Crystal	Symmetry	System	Method	r_min(Be–Te), charge state q = 0 [Å]	off-center distance of the Be dopant, charge state 0 [Å]
alpha-GeTe	R3m, no. 160	point defect Be_Ge	DD-RSH-CAM	2.40	0.98